| Formula | Space group | System | Theory | Remark | Result |
|---|---|---|---|---|---|
| Si–N bond cleavage by F⁻ in the silicon nitride cluster model Si(NHSiH$_3$)F$_2$-NHSiH$_3$ in aqueous solution | - | 3 additional explicit H₂O, etchant at 1 mol L⁻¹, associative reaction path | r²SCAN-D4/SMD//B3LYP-D4 | this method missed its lab check | free energy of adduct intermediate IM3 with respect to the isolated reactants at 25 °C -0.3 kJ mol⁻¹; TS4 Gibbs energy ΔG referenced to the separate reactants at 25 °C (Si–N bond rupture) 4.7 kJ mol⁻¹; relative Gibbs energy of the post-reaction complex (25 °C, separated reactants as zero) -38.9 kJ mol⁻¹ |
| low-density amorphous InGaZnO$_4$ (5.24 g/cm³) | - | 9 non-hydroxyl O atoms (those within 4 Å of the defect) at interstitial H (charge +1; as a hydroxyl; nearest metals Zn at 2.4 Å, Zn at 2.5 Å, In at 2.7 Å, Ga at 3.5 Å and In at 3.6 Å) | DFT-r2SCAN | not checked against measurements; a learned potential made the glass; without the cell's charged background, about 0.2 eV higher per unit of positive charge | mean initial-state O 1s core-level shift (CLS) in binding energy vs. the same atoms without the defect 0.20 eV |
| dissociative attachment process e + H$_2$CN → H⁻ + HCN in the gas phase | - | parent molecule: methaniminyl radical | CCSD(T)//ωB97X-D3(BJ) | not checked against measurements | thermodynamic threshold energy at 0 K 0.35 eV |
| regular near-interface Si–Si bond in SiO$_2$/Si$_{0.5}$Ge$_{0.5}$(001) (Si$_{0.5}$Ge$_{0.5}$ pseudomorphic to Si) | - | 1.6 Å into the Si0.5Ge0.5 from interface 1, total charge +1, reaction: Si-H-Si → Si-Si + H on a nearby anion | DFT-r2SCAN | one path at one site in one model; the products have a lower arrangement; only H's modes are counted; not checked against measurements | ZPE correction to E$_a$,fwd with ordinary hydrogen (protium) -0.084 eV; ZPE(TS) − ZPE(initial state), D isotope -0.059 eV; zero-point energy correction to the reverse barrier for hydrogen -0.176 eV; ZPE correction to the reverse activation energy (D) -0.124 eV; ZPE(final state) − ZPE(initial state), H isotope 0.091 eV; zero-point energy correction to the reaction energy, with deuterium 0.065 eV |
| amorphous Si$_4$O$_5$N$_2$ network | - | one triplet O2 molecule, bottleneck of one simulation box, ring composition Si6N1O5, nearest atom of the unperturbed glass 2.01 Å from the center, minimum guest–host separation r(O···O) = 2.48 Å | r²SCAN+rVV10 | not checked against measurements; a learned potential made the glass; the search can miss sites where the gas takes an electron or reacts | E$_{TS}$ − E$_{gas}$ for permeation (TS: highest point of the easiest path through the glass, gas: free-gas reference state) 1.21 eV; diffusion barrier (highest point on the lowest-barrier path through the glass, relative to the lowest-energy site) 1.52 eV; ΔZPE (permeation barrier) 0.06 eV |
| free-standing ($\bar{2}$01) nanosheet of β-Ga$_2$O$_3$ (C2/m) containing 6 layers of cations | - | Miller indices referred to a 12.2 × 3.0 × 5.8 Å cell, 2×1 surface cell, 4 H$_2$O adsorbed per 45 Å² cell on each surface | r²SCAN on r²SCAN+rVV10 geometries | the same calculation in r2SCAN+rVV10 missed its lab check | surface energy σ (mean of both faces, relative to the crystal and free H2O at 0 K) -0.7 J m⁻²; ΔE per adsorbed H$_2$O with respect to the clean film (negative when adsorption is favored) -1.219 eV |
| Ni5Al3 | Cmmm | with the a axis shorter than b | PBEsol + Boltzmann transport | the same calculation in r2SCAN missed its lab check | ρ$_{ph}$ along the a axis at 295 K 11.5 μΩ cm; electrical resistivity due to phonon scattering at 295 K, current along b 18.1 μΩ cm; phonon-limited electrical resistivity along c at 295 K 11.2 μΩ cm; orientationally averaged phonon-limited resistivity at 295 K 12.9 μΩ cm |
| clean W(110) surface | - | reaction MoO2Cl2 → MoO2Cl2* (between the inhibitors) at a full inhibitor layer of acetylacetone (enol) (bound by Hacac → C5H7O2* + ½ H2; 2.7 per nm²), surface cell area 1.48 nm², p = 10 Pa | transition-state theory on rev-vdW-DF2//r²SCAN+rVV10 | not checked against measurements; from a constrained structure, not a true saddle; the top may be a constrained point on the way into the layer; with estimated vibrations | base-10 logarithm of the unimolecular rate constant from the adsorbed state in s⁻¹ at 400 °C 8.0 |